Simulation summary

diamond (carbon), Na at a substitutional site (NaC), charge -2, spin 1/2, about C3v symmetry, nucleus: C with 3 C at 1.47 Å and 1 Na at 1.86 Å, with the most spin by PBEsol on HSE06 geometries (remark: not a gapped ground state in this method) -> isotropic ¹³C hyperfine coupling a 23.6 MHz, axial ¹³C hyperfine coupling b (A∥ = a + 2b) 35.3 MHz, net spin on the atom (in its Voronoi cell) 0.280 electrons